Computed values

crystal & symmetry & system & theory & near-Fermi-level density of states (DOS, window half-width ≈ 0.4 eV) [states/eV per atom] & spin polarisation of the electronic states near the Fermi level [%] & total magnetization of the cell [μ_B] & maximum local spin moment [μ_B] \\
\hline
tetragonal Ac1 Fe1 O4 Sr1 & I4mm, no. 107 & Co$_{Fe}$, substitution level 1/5 & r2SCAN & 0.069 & -48.24 & 20 & 3.940 \\